First-principles data

compound & symmetry & method & result \\
\hline
B2 BeCo & - & r2SCAN & enthalpy of formation -0.17 eV/atom \\
C20H36Sn2 & P-1 & r2SCAN+rVV10 & mean Bader basin volume V$_{Bader}$ of Sn 18.1 Å³; mean Bader basin volume V$_{Bader}$ of C 10.8 Å³; mean Bader basin volume V$_{Bader}$ of H 7.0 Å³ \\
Zn$_4$Au$_3$MgY$_2$ & No. 115 & r2SCAN & average Bader charge of Y 1.77 e; average Bader charge of Mg 1.54 e; average Bader charge of Au -1.48 e; average Bader charge of Zn -0.16 e \\
W$_2$Nb$_3$Ta$_2$ & No. 12 & r2SCAN & real part of the dielectric function at 633 nm -1.6; imaginary part of the dielectric function at 633 nm 21 \\